First-principles data

Task: estimate the HSE12+SOC result for AgNi2W (space group P4/mmm, No. 123).
Answer: calculated energy band gap 0.00 eV

Q: What does HSE06 give for LiNbO3-type zinc metastannate (space group R3c, No. 161) (+0.75% uniaxial strain along [0001])?
A: The calculated energy band gap is 3.10 eV.
Experimentally, unstrained ZnSnO3 (R3c) has a band gap of 3.4 eV.

Q: What does TPSSh give for GaAsO4 (space group Cmmm)?
A: The calculated energy band gap is 2.01 eV.

Q: What does HSE06 give for Cd2SbI (space group I-42d, No. 122)?
A: The calculated energy band gap is 1.40 eV.

Task: estimate the HSEsol result for Al3NPSb (space group Cm, No. 8).
Answer: calculated energy band gap 0.00 eV

Q: What does DD-RSH-CAM give for ringwoodite (magnesium orthosilicate) (+3% uniaxial strain along [111])?
A: The calculated energy band gap is 8.81 eV.
When unstrained Mg2SiO4 (forsterite, Pnma) is measured, the band gap is 8.8 eV.

Q: What does PBEsol+DMFT give for SnPt2Ti2Si (space group P-4m2, No. 115)?
A: The calculated energy band gap is 0.78 eV.

Task: estimate the HISS result for Hg8SeTe7 (space group P-42m, No. 111).
Answer: calculated energy band gap 0.23 eV